DFT results

crystal & method & height of Zr above the clean surface's top atoms [Å] & displacement of Zr from the lattice site [Å] & distance from Zr to the nearest Si [Å] & distance from Zr to the nearest Mo [Å] & Bader charge of Zr [e] & largest displacement of a host atom [Å] \\
\hline
single Zr-for-Mo substitution 5.0 Å under the terminating Si plane of tetragonal MoSi$_{2}$(112) & rev-vdW-DF2 & -5.00 & 0.04 & 2.64 & 3.22 & 1.11 & 0.12 \\